At the GGA-PBEsol level, TiMo$_3$Al$_2$C$_2$ (P3m1, #156) (+2% uniaxial strain along [0001], other dimensions held) (remark: doubtful: the k-mesh, or the interpolation on it, may be too coarse) shows a DOS within ~0.2 eV of E$_F$ of 0.400 states/eV per atom.